{"compound": "Ge(110) with one F bonded to every outermost Ge atom", "system": "etch step (*Ge)(*GeF)GeF2 + Cl(g) → (*Ge)GeClF2 + *GeF• (Cl• breaking the Ge-Ge chain bond; once the site has reacted with 1 F2), A = 1.36 nm² per surface cell", "method": "r2SCAN+rVV10", "remark": "without the halogen atom's spin-orbit coupling", "change in zero-point energy from the separated reactants to the product [eV]": 0.03}
{"compound": "the reaction CH3OH* → CH3* + OH* on Mo(110) precovered with 2.3 acac per nm²", "system": "1.75 nm² cell, acac: acetylacetonate", "method": "harmonic transition-state theory on optB88-vdW//rev-vdW-DF2", "remark": "the same calculation in rev-vdW-DF2 missed its lab check on clean surfaces' barriers; the layer rearranges into a lower form than its reference; the layer has a lower arrangement that the search missed; the barrier may be too low, as DFT didn't follow the whole path", "300 °C reverse rate constant per site at unit coverages, log10(k/s⁻¹)": -10.7}
{"compound": "homogeneous gas reaction in which Al(CH₃)₂Cl and SiH(CH₃)₃ swap ligands to yield AlH(CH₃)₂ and SiCl(CH₃)₃", "method": "PW6B95-D3(BJ)//ωB97X-D3(BJ)", "remark": "not checked against measurements; the saddle lies below the separated products", "enthalpy barrier at 298 K with respect to the free reactants on the singlet potential energy surface [kJ mol⁻¹]": 58.6}
{"compound": "β-Ga₂O₃", "space_group": "C2/m", "system": "Ca at the Ga position paired with an O vacancy, CN(Ga site) = 6 O at 2.00 Å on average, CN(O site) = 3 Ga at 1.87 Å on average, total moment 1 μ_B in the 0 charge state and 0 μ_B in the -1 charge state, using the metastable structure of the 0 charge state", "method": "DFT-r2SCAN", "remark": "one charge is never the lowest (negative U); such energies were too low in their lab check", "photon energy of vertical emission on electron capture at charge 0, if radiative [eV]": 0.28, "vertical defect-to-conduction-band transition energy, initial charge -1 [eV]": 2.76}
{"compound": "wz-GaN:Ca,Hf with 8.33% Ca and 8.33% Hf as percentages of all cation sites", "system": "0% biaxially strained (0001) film, disorder represented by a single Ga₄₀Ca₄Hf₄N₄₈ SQS, concerted polarization flip through the flat-layered hexagonal structure", "method": "r2SCAN+rVV10", "V/N_cation at the transition state [Å3]": 23.02, "c/a ratio at the transition state": 1.531, "theoretical energy band gap (at the transition state) [eV]": 1.92}
{"compound": "amorphous SiO₂ surface with OH at an areal density of 4.1 nm⁻²", "system": "C atom (in C7H11NZr; bonded to 3 H and N; one of 2 alike) of the adsorbed product of the step O-H* + O-Zr(C5H5)(NMe2)2* → (O)2Zr(C5H5)(NMe2)* + HNMe2 (earlier: ZrCp(NMe2)3 binds at O-H and loses NMe2 as HNMe2), adsorbate coverage of 0.69 per nm²", "method": "r2SCAN ΔSCF on r2SCAN+rVV10 geometries", "remark": "not checked against measurements; one small patch, and a learned potential made the glass; the surface is metastable, as it has a lower form; the product may have lower forms", "carbon 1s binding energy minus that of carbon bonded to 3 hydrogen atoms and one nitrogen atom in gaseous ZrCp(NMe2)3 [eV]": 0.48}
{"compound": "wurtzite GaN", "space_group": "P6₃mc", "system": "S at the N position paired with the N self-interstitial, lowest formation energy configuration for each q", "method": "DFT-r2SCAN", "remark": "not checked against measurements", "relaxation volume in charge state 0 [Å3]": 20.8, "dE_f/dε for biaxial strain in the (001) plane, tension positive, q = 0 [meV/%]": -408, "minimum ∂E_form/∂ε over orientations, uniaxial tension along [100] with lateral relaxation, charge state 0 [meV/%]": -181, "rate of change of the formation energy with uniaxial-stress tensile strain along [100], q = 0, highest value over orientations [meV/%]": -52}
{"compound": "aqueous cleavage of the Si-O bond of Si(OH)₃-OC(O)CH₃ (a cluster model of deposited SiO₂) by HF", "system": "associative pathway, 3 additional explicit waters, etchant concentration 1 mol/L", "method": "PBE0-D3(BJ)/SMD//B3LYP-D4", "remark": "this method missed its lab check", "activation free energy at 25 °C (largest rise from the reactants or any earlier minimum) [kJ mol⁻¹]": 40.2, "log10 of the Eyring rate constant per bond (s⁻¹) at 25 °C and 1 M etchant": 5.8}
{"compound": "hexagonal MoC", "space_group": "P6̄m2", "system": "interstitial Rh (Rhᵢ) diffusion", "method": "DFT-r2SCAN", "Bader atomic charge of rhodium in the transition-state configuration [e]": -0.37, "Rh magnetic moment at the saddle point [Bohr magnetons]": 0, "relaxation volume at the saddle point [Å3]": 20.3, "shortest Rh–C separation in the transition-state geometry [Å]": 2.02, "shortest Rh–Mo separation in the transition-state geometry [Å]": 2.31}
{"compound": "non-crystalline In-Zn oxide of metal composition In:Zn = 1:1", "system": "Zn atom (bonded to 4 O; 3.51 Å from the defect) at interstitial H (charge -1; as a hydroxyl; nearest metals Zn at 2.4 Å, Zn at 2.5 Å, Zn at 2.8 Å, Zn at 2.8 Å and Zn at 2.8 Å)", "method": "DFT-r2SCAN", "remark": "not checked against measurements; a learned potential made the glass; it may ionize in a larger cell; metals trap two of the electrons, and in HSE06 such forms are almost never as stable as charge +1; without the cell's charged background, about 0.2 eV higher per unit of positive charge; with the core hole its sign may differ", "initial-state Zn 1s core-level binding energy shift relative to the Zn average in the defect-free film [eV]": 0.41, "Zn 1s binding energy shift in the initial-state approximation, relative to the same atom without the defect [eV]": 0.06}
{"compound": "an O vacancy with added NH near the interface of amorphous Al2O3 on amorphous In3GaZn2O8", "system": "0.4 Å into the amorphous In3GaZn2O8 from interface 1", "method": "DFT-HSE06", "remark": "one site in one model; the passivant doesn't stay bonded at the defect", "net magnetic moment (spin only) in charge state +6 [Bohr magnetons]": 0.00}
{"compound": "an O vacancy near the interface of amorphous Al2O3 on ZnO(11-20)", "system": "0.6 Å into the ZnO from interface 2, at a site bonded to 1 Al + 3 Zn", "method": "DFT-r2SCAN", "remark": "one site in one model; shallow levels aren't counted", "q (E_VBM ≤ EF ≤ E_CBM, ZnO) [e]": 2}
{"compound": "cubic Rh", "space_group": "Fm3̄m", "system": "step edge parallel to [001] between (110) terraces, 6-fold coordinated Rh atom (neighbors within 3.20 Å) on the stepped (210) surface with 4.0 Å wide terraces and unreconstructed single-layer steps", "method": "DFT-PBEsol", "z − z_bulk (z along the outward normal of the vicinal surface) [Å]": -0.14, "mean bond-length relaxation (d − d_bulk)/d_bulk [%]": -2.5, "centroid of the occupied d-projected DOS with respect to EF [eV]": -2.16}
{"compound": "cubic In₂O₃", "system": "Hf at the In position paired with a F interstitial defect, lowest formation energy configuration for each q", "method": "DD-r2SCAN", "remark": "not checked against measurements", "lowest principal elastic dipole moment at charge 0 (positive sign: defect expands the lattice) [eV]": 2.2, "second-largest principal component of the elastic dipole tensor for charge state 0 (positive if the defect expands the lattice) [eV]": 6.6, "P1 in the 0 charge state (elastic dipole principal values ordered P1 ≥ P2 ≥ P3, positive for dilatation of the crystal) [eV]": 7.3}
{"compound": "an O vacancy with added 2 H near the interface of SiO2 on Si(001) (model 2)", "system": "5.2 Å into the amorphous SiO2 from interface 1", "method": "DFT-r2SCAN", "remark": "one site in one model; this method missed its lab check", "Si–H bond length in charge state 0 [Å]": 1.463, "harmonic ν(Si-H) at charge state 0 [cm⁻¹]": 2328, "anharmonic Si-H stretch wavenumber, charge state 0 [cm⁻¹]": 2265, "harmonic ν(Si-D) at q = 0 [cm⁻¹]": 1675, "anharmonic ν(Si-D), q = 0 [cm⁻¹]": 1642}
{"compound": "clean bixbyite Y₂O₃(111) surface", "system": "etch step *Y + *OH + HCl(g) → *Y-Cl + H2O(g) (HCl turning OH into H2O; once the site has reacted with 1 HCl), 1.94 nm² slab model", "method": "RPBE//r2SCAN+rVV10", "remark": "not checked against measurements", "intrinsic activation barrier (referenced to the adsorbed reactants) [eV]": 0.64, "transition-state energy relative to the separated reactants [eV]": 0.59, "ΔE‡_rev (adsorbed products → TS) [eV]": 1.00, "effective activation energy Ea,eff (largest rise from any state to any subsequent state, desorption included) [eV]": 0.64}